formula  case  functional  distance from the Be atom to its nearest neighbour, Se (charge -1) [Å]  displacement of the Be atom from the lattice site (charge -1) [Å]
paraguanajuatite (bismuth selenide)  Be(Bi)  r2SCAN+rVV10  2.19  1.05